With r2SCAN, we obtain for VNi₂Cu (space group P4/mmm, #123) a magnetic moment per atom of 0.05 μB/atom. Calculations on Na2Li3CoO4 (space group Pnnm) with r2SCAN+U yield a magnetic moment per atom of 0.00 μB/atom. With r2SCAN, we obtain for CrMnAl₂₄ (space group C2/m, #12) a magnetic moment per atom of 0.00 μB/atom. Calculations on MgFePd₆ (space group P4/mmm, #123) with r2SCAN yield a magnetic moment per atom of 0.59 μB/atom. With r2SCAN, we obtain for CoZn₃ (space group I4/mmm, #139) a magnetic moment per atom of 0.26 μB/atom. With r2SCAN, we obtain for Th₄PaO₁₀ (space group I4/m, #87) a magnetic moment per atom of 0.07 μB/atom. Calculations on Ta3Mn3N (space group I41md) with r2SCAN yield a magnetic moment per atom of 0.38 μB/atom. Calculations on Ta₂NiPt₉ (space group P4/mmm, #123) with r2SCAN yield a magnetic moment per atom of 0.00 μB/atom. With r2SCAN, we obtain for Hf₂Cr₃Si (space group P6₃/mmc, #194) a magnetic moment per atom of 0.00 μB/atom. With r2SCAN, we obtain for Y3AgZn (space group Cmcm) a magnetic moment per atom of 0.00 μB/atom. Calculations on Nb₃WMn₈ (space group P3m1, #156) with r2SCAN yield a magnetic moment per atom of 0.00 μB/atom. Calculations on Ta₆V₅Ru (space group Immm, #71) with r2SCAN yield a magnetic moment per atom of 0.02 μB/atom. With r2SCAN+rVV10, we obtain for TiMoBi (space group Cmcm) a magnetic moment per atom of 0.07 μB/atom. With r2SCAN, we obtain for NbRu (space group Pmma, #51) a magnetic moment per atom of 0.00 μB/atom. Calculations on ScZrPd₂ (space group P4/mmm, #123) with r2SCAN yield a magnetic moment per atom of 0.00 μB/atom. With r2SCAN+U, we obtain for Rb4Ac3PuO8 (space group R-3m) a magnetic moment per atom of 0.00 μB/atom.